When SiSSe (space group Cmmm, no. 65) is calculated with r2SCAN+D3(BJ), the V/N is 24.7 Å³/atom.